DFT results

AuClLi$_2$ [Fm$\bar{3}$m] was studied in HSEsol (remark: without LO-TO splitting), where its highest zone-center phonon equals 238 cm⁻¹. ordered Cd$_{0.5}$Hg$_{0.25}$Zn$_{0.25}$Se$_{0.75}$S$_{0.25}$ [Pmm2] (+2.4% biaxial strain parallel to (001)) was studied in HSE06 (remark: without LO-TO splitting), where its highest zone-center phonon equals 264 cm⁻¹. Within SevenNet-l3i5 (machine-learned potential), Fe$_2$MnSi [Fm$\bar{3}$m] (remark: without LO-TO splitting) is found to have a highest zone-center phonon of 350 cm⁻¹. Within r²SCAN, Al$_3$NiW$_2$ [R$\bar{3}$m] (-3% uniaxial strain parallel to [0001]) (remark: without LO-TO splitting) is found to have a highest zone-center phonon of 599 cm⁻¹. Within MACE-MPA-0 (machine-learned potential), Pt4GaSn [P4/mmm] (remark: without LO-TO splitting) is found to have a highest zone-center phonon of 219 cm⁻¹. Within BEEF-vdW, CsCl-type LaIn [Pm-3m] (remark: without LO-TO splitting) is found to have a highest zone-center phonon of 94 cm⁻¹. K3PSe3S [Cm] was studied in GGA-PBEsol (remark: without LO-TO splitting), where its highest zone-center phonon equals 542 cm⁻¹. LaN$_3$W [P2$_1$/m] was studied in r²SCAN (remark: without LO-TO splitting), where its highest zone-center phonon equals 955 cm⁻¹. Within SG4, Ba2BiI [R-3m] (remark: without LO-TO splitting) is found to have a highest zone-center phonon of 102 cm⁻¹. Cs2AuBr [Fm-3m] was studied in PET-MAD-S 1.6 (machine-learned potential) (remark: without LO-TO splitting), where its highest zone-center phonon equals 69 cm⁻¹. MgN$_4$NiTh$_2$ [Pmm2] (shear strain of +4.5% between the [001] and [100] directions) was studied in PET-MAD-S 1.6 (machine-learned potential) (remark: without LO-TO splitting), where its highest zone-center phonon equals 603 cm⁻¹. Within HSE06, CdSnTe$_4$Zn$_2$ [I$\bar{4}$] (+0.75% uniaxial strain parallel to [001]) (remark: without LO-TO splitting) is found to have a highest zone-center phonon of 168 cm⁻¹.